DFT results

Calculations on a Zn atom (bonded to 4 O; 3.37 Å from the defect) at interstitial H (charge -1; as a hydroxyl; nearest metals Ga at 2.3 Å, Zn at 2.4 Å, Zn at 2.5 Å, Zn at 2.5 Å and In at 3.1 Å) in a-In–Ga–Zn–O with cation ratio In:Ga:Zn = 1:1:2 with HSE06 on r²SCAN geometries (remark: such values missed their lab check; a learned potential made the glass; it may ionize in a larger cell; metals trap two of the electrons, and in HSE06 such forms are almost never as stable as charge +1) yield a quadrupole coupling C_Q of ⁶⁷Zn of -19.4 MHz.

Calculations on the reaction Ru(EtCp)2 → C14H17Ru* + H* (by C-H scission; Ru(EtCp)2 = bis(ethylcyclopentadienyl)ruthenium) on bare Ru(0001) surface (supercell area 1.01 nm², p_gas = 10 Pa) with transition-state theory on r²SCAN+rVV10 (remark: this method missed its lab check on sticking probabilities; a higher saddle may lie on the way; crowded by its periodic images; the adsorbed molecule has a nearly broken bond) yield a Arrhenius activation energy of the reaction from the adsorbed state (250 °C) of 0.17 eV, a log10 of the prefactor of the reaction from the adsorbed state in s⁻¹ (250 °C) of 13.0 and a log10 of the rate constant of the reaction from the adsorbed state in s⁻¹ (250 °C) of 11.3.

Calculations on an interfacial Si vacancy (V_Si) at SiO2/Si(001), model 3 (4.8 Å into the Si from interface 2, at a site bonded to 4 Si) with HSE06 (remark: one site in one model) yield a net spin moment (charge state +2) of 0.00 μB and a shortest distance across the vacancy, Si-Si (charge state +2) of 2.78 Å.

With r²SCAN+rVV10, we obtain for the band of the antisymmetric Hf-O stretch of O bonded to three Hf (mixed with the antisymmetric Hf-O stretch of O bonded to two Hf; skeletal bend at Hf bonded to seven O; one mode per cell) at the reacting site before the step (O)2HfCl2* + H2O → (O)2HfCl(OH)* + HCl (earlier: HfCl4 binds at O-H and loses Cl as HCl, then the grafted group loses Cl as HCl to another O-H) on hydroxylated (-111)-oriented monoclinic HfO2 surface with 2.3 × 10¹⁴ terminal and 2.3 × 10¹⁴ bridging OH per cm² (cell area 1.3 nm²) a mean length of the stretching bonds of 2.046 Å and a Cartesian force constant between the bond's two atoms (along the bond) of 8.8 eV/Å².

Calculations on a-In-Ga-Zn-O (In:Ga:Zn = 4:1:1) containing an H_i defect (mean over O[2In+2Ga] environments) with r²SCAN (remark: a learned potential made the glass; not checked against measurements) yield an energy relative to the average O site (charge +1) of 0.34 eV.

Calculations on wurtzite-type Al0.67Sc0.33N containing O at 12.5% of anion sites and charge-balancing cation vacancies at 4.17% of cation sites (0 GPa, Al30Sc16N42O6 quasirandom supercell, single configuration) with HSE06 yield a static permittivity perpendicular to c (at fixed strain) of 8.86 and a static permittivity along c (at fixed strain) of 12.73.

Calculations on the gas-phase reaction e + BeBr → Br⁺ + Be + 2e with CCSD(T)//ωB97X-D3(BJ) (remark: not checked against measurements) yield a thermochemical threshold energy at 0 K of 14.74 eV.

With scalar-relativistic r²SCAN, we obtain for a single gas-phase pair of neutral Cu and Ba atoms (spin-polarized (unrestricted), lowest state found) an expectation value of S² (0.7 Å apart) of 3.76, an expectation value of S² (0.8 Å apart) of 0.87, an expectation value of S² (0.9 Å apart) of 0.79, an expectation value of S² (1 Å apart) of 0.78, an expectation value of S² (1.1 Å apart) of 0.78 and an expectation value of S² (1.2 Å apart) of 0.77.

With r²SCAN, we obtain for Si diffusion in bulk bcc Mo (remark: this method missed its lab check) an energy of the substitutional Si above the most stable state of Si there of 0.00 eV and an energy of the pair of substitutional Si and a vacancy on Mo sites above the most stable state of Si there of 2.87 eV.

Calculations on the reaction Ta(N(CH3)2)4(NH2)* → Ta(HN(CH3)2)(N(CH3)2)3(NH)* on N-terminated ε-TaN(10-11) with harmonic transition-state theory on rev-vdW-DF2 (remark: this method missed its lab check on barriers) yield a log10 of the forward rate constant in s⁻¹ (200 °C) of 2.7, a log10 of the forward rate constant in s⁻¹ (300 °C) of 4.4, a log10 of the forward rate constant in s⁻¹ (400 °C) of 5.6 and a log10 of the backward rate constant in s⁻¹ (300 °C) of 1.2.

Calculations on a Si atom (bonded to 3 O at 1.58 to 1.63 Å and 1 F at 1.59 Å; bonded to the added F; 4.4 Å into the amorphous SiO2 from the interface) at an O vacancy with added F (charge -1; 3.8 Å into the amorphous SiO2 from the interface) in a stack of SiO2/strained-Si0.75Ge0.25(001) (in-plane lattice constant of Si) with HSE06 ΔSCF (remark: atoms' shifts narrowly missed their lab check; one small model of the interface; the alloy is an ordered stand-in; the frozen core made Si's shifts 12% too large in test molecules; includes this model's interface dipole) yield a core-level Si 2p binding-energy shift (relative to the mean line inside the Si0.75Ge0.25 without the defect) of 3.89 eV.

Calculations on a Sb atom occupying a C lattice site (Sb_C) in 4H-SiC in P63mc (4H polytype, C(h) site, neutral charge state, 1 unpaired electron, defect concentration 1×10²⁰ cm⁻³, directionally averaged) with HSE06 (partly with r²SCAN force constants) + T-matrix and Boltzmann transport (remark: the same calculation in r2SCAN missed its lab check; leaves out scattering by the defect's spin or reorientation; from a small supercell, whose images affect the defect strongly) yield a lattice thermal conductivity at 200 K of 215 W/(m K), a lattice thermal conductivity at 400 K of 118 W/(m K) and a lattice thermal conductivity at 600 K of 85.5 W/(m K).